La16OsO16Se3S8 in Cm, (001) surface | r²SCAN | surface energy σ 0.76 J/m^2
InNi₂La in #51, (0 0 1)-oriented surface, treated as non-magnetic | r²SCAN | surface energy σ 0.66 J/m^2